Simulation summary

amorphous HfO2 with 6.7 OH/nm², reaction Hf(NMe2)4 → HfC8H24N4(H)* (in which the surface's O-H bond parts, with what it took from the surface in brackets; Hf(NMe2)4 = tetrakis(dimethylamido)hafnium) at a full inhibitor layer of imidazole (bound by imidazole + OH* → C3H3N2* + H2O; 3.3 per nm²), less one molecule per cell,, lateral cell area: 1.19 nm² / optB88-vdW//r²SCAN+rVV10 (remark: not checked against measurements; one patch of a glass that a learned potential made) / E(adsorbed products) − E(separated reactants) -2.37 eV